First-principles data

PdNiSi2 in Pmn21 (biaxial ε∥ = +1%, (010) plane) was studied in LDA, where its total DOS at the Fermi energy equals 0.291 states/eV per atom, its E(ε) − E(0) equals 2.366 meV/atom and its ⟨σ∥⟩ (tension positive) equals 2.871 GPa. Within PBE, PtNiSi2 in Pmc21 (-2% strain applied along the [010] axis) is found to have a total DOS at the Fermi energy of 0.228 states/eV per atom, an E(ε) − E(0) of 2.930 meV/atom and a uniaxial stress σ (positive in tension) of -3.510 GPa. HfTiN2 in P-3m1 was studied in PW91, where its total DOS at the Fermi energy equals 0.418 states/eV per atom and its Fermi-surface average of vF equals 4.052 10⁵ m/s. Within PBE, rock-salt ScAs in Fm-3m is found to have a total DOS at the Fermi energy of 0.132 states/eV per atom. Within PBE, CsRbFe4As4 in Cmmm (biaxial ε∥ = -1.2%, (100) plane) is found to have a total DOS at the Fermi energy of 0.852 states/eV per atom, a spin polarization near EF of -71.03 %, a maximum local spin moment of 0.947 μ_B, an E(ε) − E(0) of 1.886 meV/atom and a ⟨σ∥⟩ (tension positive) of -1.216 GPa. Within PBE+D3(BJ), InTlNSb in P3m1 is found to have a total DOS at the Fermi energy of 0.452 states/eV per atom, a C11 of 94.42 GPa, a C12 of 50.82 GPa, a C13 of 26.86 GPa, a C33 of 77.98 GPa and a C44 of -7.10 GPa. Within PBE, InGaBi2 in R3m is found to have a total DOS at the Fermi energy of 0.125 states/eV per atom. Within PBE, Hf3Co3Ge2Si in P-62m is found to have a total DOS at the Fermi energy of 0.712 states/eV per atom and a spin polarization near EF of -9.92 %. SnGe in R-3m was studied in LDA, where its total DOS at the Fermi energy equals 0.189 states/eV per atom. CdIn2HfO4 in P-3m1 was studied in PBE+D3(BJ) (remark: doubtful), where its total DOS at the Fermi energy equals 0.204 states/eV per atom. WC-type MoN in P-6m2 was studied in optB88-vdW, where its total DOS at the Fermi energy equals 0.558 states/eV per atom and its Fermi-surface average of vF equals 6.198 10⁵ m/s. Within r2SCAN, MoWSb2 in P-3m1 (in the unit cell of CrWSb2) is found to have a total DOS at the Fermi energy of 1.157 states/eV per atom, a Fermi-surface average of vF of 3.065 10⁵ m/s and a maximum local spin moment of 0.001 μ_B. TiSiS2 in Pmm2 (+1% strain applied along the [100] axis) was studied in LDA, where its total DOS at the Fermi energy equals 0.195 states/eV per atom, its Fermi-surface average of vF equals 4.293 10⁵ m/s and its uniaxial stress σ (positive in tension) equals 1.237 GPa. Within PBEsol, Sr2RuPbO6 in I4/m (on the lattice of Sr2RuSnO6) is found to have a total DOS at the Fermi energy of 0.316 states/eV per atom, a spin polarization near EF of -90.35 % and a maximum local spin moment of 1.454 μ_B. LiAuSb in F-43m (+1.5% uniaxial strain along [110]) was studied in r2SCAN, where its total DOS at the Fermi energy equals 0.409 states/eV per atom, its Fermi-surface average of vF equals 8.268 10⁵ m/s, its E(ε) − E(0) equals 0.386 meV/atom and its uniaxial stress σ (positive in tension) equals 0.422 GPa. ZnCdO2 in P4/mmm was studied in PBEsol, where its total DOS at the Fermi energy equals 0.056 states/eV per atom. Within PBEsol, HfVSi2 in Cmmm (on the lattice of TiVSi2) is found to have a total DOS at the Fermi energy of 0.447 states/eV per atom and a Fermi-surface average of vF of 4.236 10⁵ m/s. Pt2Fe3 in Immm was studied in PBEsol, where its total DOS at the Fermi energy equals 0.924 states/eV per atom, its spin polarization near EF equals -60.56 % and its maximum local spin moment equals 2.854 μ_B. Within PBE, In2Ga2Sb3P in R3m (+1% biaxial strain in the (0001) plane) is found to have a total DOS at the Fermi energy of 0.114 states/eV per atom, an E(ε) − E(0) of 1.546 meV/atom and a ⟨σ∥⟩ (tension positive) of 0.848 GPa. InGaSbAs in R3m was studied in PBE, where its total DOS at the Fermi energy equals 0.107 states/eV per atom. Within PBEsol, Mg2RuRhNi4C2 in I4/mmm is found to have a total DOS at the Fermi energy of 0.596 states/eV per atom. ReMoS2Se2 in P3m1 was studied in SCAN, where its total DOS at the Fermi energy equals 0.486 states/eV per atom. 4H-copper in P63/mmc (uniaxial strain ∥ [11-20]: +1.5%, transverse dimensions constant) was studied in LDA, where its total DOS at the Fermi energy equals 0.302 states/eV per atom, its Fermi-surface average of vF equals 9.837 10⁵ m/s, its E(ε) − E(0) equals 1.884 meV/atom and its uniaxial stress σ (positive in tension) equals 3.765 GPa. Within LDA, RuSi2 in Fm-3m is found to have a total DOS at the Fermi energy of 0.914 states/eV per atom. Zr3N in R-3c (biaxial ε∥ = -1.5%, (0001) plane) was studied in LDA (VWN), where its total DOS at the Fermi energy equals 0.857 states/eV per atom. NbSiC2 in P63mc (at 8 GPa) was studied in PBE, where its total DOS at the Fermi energy equals 0.437 states/eV per atom. Within r2SCAN, TiInN2 in P4/mmm (on the lattice of HfTiN2) is found to have a total DOS at the Fermi energy of 0.383 states/eV per atom, a Fermi-surface average of vF of 4.623 10⁵ m/s, an isotropic shear modulus μ (Hill approximation) of 137.4 GPa, a Young's modulus (Voigt–Reuss–Hill average) of 354.4 GPa, a C11 of 461.7 GPa and a C12 of 165.3 GPa. Within LDA, CuGaTi2O6 in P4/mmm is found to have a total DOS at the Fermi energy of 0.659 states/eV per atom and a maximum local spin moment of 0.000 μ_B. Within r2SCAN, vanadium mononitride (VN) in P4/nmm (at 8 GPa) is found to have a total DOS at the Fermi energy of 0.741 states/eV per atom and a Fermi-surface average of vF of 4.602 10⁵ m/s. Al4C2Ge in R3m (at 3 GPa) was studied in LDA (remark: doubtful: the k-mesh, or the interpolation on it, may be too coarse), where its total DOS at the Fermi energy equals 0.252 states/eV per atom. ZrMn in Cmmm (on the lattice of NbMn) was studied in PBE, where its total DOS at the Fermi energy equals 1.141 states/eV per atom, its Fermi-surface average of vF equals 4.320 10⁵ m/s and its maximum local spin moment equals 0.000 μ_B. Within PBE, IrMoO4 in Cmmm (at 20 GPa) (remark: not the ground state) is found to have a total DOS at the Fermi energy of 0.344 states/eV per atom, a spin polarization near EF of 23.13 % and a maximum local spin moment of 0.531 μ_B.